{"formula": "Pca2_1 ZrO2 (111) slab in vacuum (5 cation layers)", "case": "polar axis c, in-plane lattice relaxed, with areas as cut, with 1 × (OH⁻ added on the positive face and H⁺ added on the negative face) per 46 Å² cell", "xc": "PBEsol on r2SCAN+rVV10 geometries", "remark": "not checked against measurements", "surface energy γ (mean of both faces, relative to the crystal and free H2O at 0 K) [J/m^2]": 0.84, "energy with respect to the bulk monoclinic (P21/c) phase and isolated H2O at 0 K [meV per cation]": 293.7, "E_rel of the parent crystal (reference: bulk monoclinic P21/c) [meV per cation]": 52.3, "reaction energy relative to the bare film per pair of charges added to the surfaces, with uptake of H2O (negative if favorable) [eV]": -2.301}
{"formula": "Pca2_1 HfO2 (010) slab in vacuum (6 cation layers)", "case": "polar axis c, at +1.5% biaxial strain, bare", "xc": "r2SCAN+rVV10", "remark": "not checked against measurements; it may have no barrier to the lower form; only metastable", "surface energy γ (mean of both faces, relative to the equally strained crystal) [J/m^2]": 2.24, "total energy referenced to the zero-strain bulk monoclinic phase (space group P21/c) [meV per cation]": 696.0, "relative energy (vs. this slab's lowest-energy structure found) [meV per cation]": 29, "abs. face-to-face vacuum-level offset [eV]": 0.00}
{"formula": "free-standing (001) slab of tetragonal (P42/nmc) Hf0.5Zr0.5O2 with 6 cation layers", "case": "indexed on a 3.6 × 3.6 × 5.2 Å cell, Hf and Zr in alternate planes, at -1.5% biaxial strain, bare", "xc": "PBEsol on r2SCAN+rVV10 geometries", "remark": "not checked against measurements", "surface energy γ (mean of both faces, relative to the equally strained crystal) [J/m^2]": 1.36, "total energy referenced to the zero-strain bulk monoclinic phase (space group P21/c) [meV per cation]": 483.0, "energy of the bulk counterpart under the same strain above the strain-free bulk P21/c phase [meV per cation]": 129.7, "abs. face-to-face vacuum-level offset [eV]": 0.00}